Within DFT (r2SCAN), intermetallic Hf2WMn3 in R-3m, #166 is found to have a states at the Fermi level of 0.43 per eV per atom.
Within DFT (r2SCAN), RaSi6ON8 in Imm2 is found to have a mean electron effective mass of 0.96 electron masses.
the strontium copper zinc fluoride SrCuZnF6 in C2, #5 was studied in DFT (r2SCAN), where its elastic constant (C11) equals 82.7 GPa, its elastic constant (C12) equals 30.9 GPa, its elastic constant (C13) equals 40.8 GPa, its elastic constant (C22) equals 97.2 GPa, its elastic constant (C23) equals 59.1 GPa and its elastic constant (C33) equals 94.2 GPa.
ordered TlI0.8Br0.2 in Immm, #71 was studied in hybrid DFT (HSE06), where its calculated least direct gap equals 2.57 eV, its calculated band gap with spin-orbit coupling equals 2.23 eV and its calculated least direct gap with spin-orbit coupling equals 2.23 eV.
Within r2SCAN + spin-orbit coupling, C12H8O4 in C2/c, #15 is found to have a r2SCAN gap with the coupling of 2.39 eV.
Sc10C3Sb4 in I4/mmm, #139 was studied in DFT (r2SCAN), where its electrons per atom (filled shells, Sb 5p) equals 4.0 and its band centre from the Fermi level (filled shells, Sb 5p) equals -3.71 eV.
Within r2SCAN+rVV10 shifted to the HSE06 gap, the lithium bismuth oxide LiBiO2 in P4/nmm, #129 is found to have a calculated onset above band gap of 0.01 eV, an onset of direct absorption at 10 per μm of 1.78 eV, a direct absorption at 589 nm of 14 per μm and an efficiency of an ideal solar cell 0.5 μm thick by direct absorption of 29.1 %.
Within DFT (r2SCAN), the lanthanum iron boride La2Fe14B in P42/mnm, #136 is found to have an electrons per atom (filled shells, La 5d) of 2.6, a band centre from the Fermi level (filled shells, La 5d) of -2.18 eV, an electrons per atom (filled shells, La 4f) of 0.2, a band centre from the Fermi level (filled shells, La 4f) of -1.52 eV, an electrons per atom (filled shells, Fe 3d) of 6.7 and a band centre from the Fermi level (filled shells, Fe 3d) of -2.45 eV.
intermetallic TaMo3 in Imma, #74 was studied in DFT (r2SCAN), where its mean Bader charge (Ta) equals 0.61 e and its mean Bader charge (Mo) equals -0.20 e.
the calcium iron molybdenum oxide Ca2FeMoO6 in C2/m, #12 was studied in r2SCAN+U, where its distance to the next valence band of its spin equals 1.26 eV.
Within DFT (r2SCAN), V2Ir9Cu in P4/mmm is found to have a states at the Fermi level of 0.67 per eV per atom.
C30H40Br2O2S2 in P-1, #2 was studied in r2SCAN+rVV10, where its mean Bader charge (C) equals 0.04 e, its mean Bader charge (H) equals 0.02 e, its mean Bader charge (O) equals -1.17 e, its mean Bader charge (S) equals 0.22 e and its mean Bader charge (Br) equals -0.09 e.
Within DFT (r2SCAN), Zr6C3O2 in C2/m, #12 is found to have an interband ε2 (3 eV) of 8.2 and an interband ε2 (5 eV) of 6.7.
Within DFT (r2SCAN), intermetallic Ca2Zn3Al in P63/mmc, #194 is found to have an elastic constant (C11) of 112 GPa, an elastic constant (C12) of 28.9 GPa, an elastic constant (C13) of 22.9 GPa, an elastic constant (C33) of 136 GPa and an elastic constant (C44) of 42.5 GPa.
Within DFT (r2SCAN), intermetallic AcPtSn2 in Cmcm, #63 is found to have a permittivity at 633 nm (ε1) of 2.1 and a permittivity at 633 nm (ε2) of 17.
Within r2SCAN+rVV10, the cesium potassium iodide CsK5I6 in C2/m, #12 is found to have an electron mass (at 8° from [101]) of 0.34 m_e and an electron mass (across that direction) of 0.35 m_e.